Computed values

crystal & space group & case & theory & result \\
\hline
trigonal Co₆PdNi & P3m1 & (11-20) surface plane, 6.3 Å film & DFT (PBEsol) & surface energy 2.6 J/m² \\
monoclinic Ti₂V₂C₃ & C2/m & (010) surface plane, 4.5 Å film & hybrid DFT (HSE06) & work function 3.4 eV \\